Calculated properties

| Compound | Case | Method | Remark | Number of broken back bonds in the cell |
|---|---|---|---|---|
| S-covered Cu(111) at a coverage of 6.1 S atoms/nm², starting from the clean surface | 0.66 nm² surface cell | r2SCAN+rVV10 | - | 0.0 |
| S-covered Ru(0001) at a coverage of 4.0 S atoms/nm², starting from the clean surface | 0.76 nm² surface cell | r2SCAN+rVV10 | - | 0.0 |
| initially bare cubic TaN(100), after replacing 1.3 N per nm² by 3 F each | 0.77 nm² surface cell | r2SCAN+rVV10 | r2SCAN+rVV10's magnetism here may be an artefact; the starting surface has a lower form | 0.0 |
| initially bare NiAl(110), after adsorbing 13.0 H per nm² | 0.92 nm² cell | r2SCAN+rVV10 | - | 0.0 |